Calculated properties

Compound	Space group	Case	Method	Remark	Result
ZnAgSrGe2	I-4m2	-	PET-OMat-S (machine-learned potential)	-	shear modulus (Hill average) 29.18 GPa; Young's modulus (Hill average) 74.55 GPa; elastic constant C11 98.63 GPa; elastic constant C12 25.25 GPa; elastic constant C13 37.86 GPa; elastic constant C33 105.0 GPa
ordered Al0.5In0.5P0.75Sb0.25	Pmm2	-	LDA	-	longitudinal speed of sound in a polycrystal 5.243 km/s; transverse speed of sound in a polycrystal 2.861 km/s; elastic Debye temperature 328.9 K
ordered ZrTe2Se0.5S0.5	Pm	-	rVV10	-	bulk modulus 38 GPa
GaIn2BSbP3	Pmm2	-	r2SCAN	-	mean distance from P to its nearest neighbour 2.151 Å
Al3Zn	C2/m	-	PET-MAD-S 1.6 (machine-learned potential)	-	shear modulus (Hill average) 32.79 GPa; Young's modulus (Hill average) 85.86 GPa; Poisson's ratio (Hill average) 0.309; longitudinal speed of sound in a polycrystal 5.544 km/s; transverse speed of sound in a polycrystal 2.914 km/s; elastic Debye temperature 387.2 K
NiSrF6	R-3	at the lattice parameters of CaNiF6	GW (G₀W₀@PBE)	-	computed smallest direct gap 4.576 eV
AuY	P63/mmc	-	r2SCAN	-	formation energy -0.82 eV per atom
In4GaAsSb4	R3m	at 3 GPa	PBEsol	-	density of states within about 0.2 eV of the Fermi level 0.043 states/eV per atom
ordered Mg0.25Cd0.25Zn0.5Te	I-4	-	SCAN	-	mean electron effective mass 0.12 electron masses
SnMg2Te3	P-3m1	-	PBEsol	-	lowest optical phonon at the zone centre (negative if imaginary) 57.58 cm⁻¹
Al2TaHf3	P-3m1	-	PBEsol	-	volume 18.6 Å³ per atom
ordered In0.6Al0.4Sb0.4As0.6	R3m	+2% [1-100] uniaxial strain	r2SCAN	-	mean transverse strain -0.509 %
GaMoOBr4	C2	-	r2SCAN+rVV10	-	net magnetic moment 0.14 μB per atom
Pb2CaF6	Immm	at the lattice parameters of SrPb2F6	HISS+SOC	-	computed smallest direct gap 6.417 eV
EuGe2-type BaSi2	-	-	SOGGA	-	lowest optical phonon at the zone centre (negative if imaginary) 149.5 cm⁻¹
CuIn7Au4	P-43m	-	PET-OMAD-S (machine-learned potential)	without LO-TO splitting	highest zone-center phonon frequency 162 cm⁻¹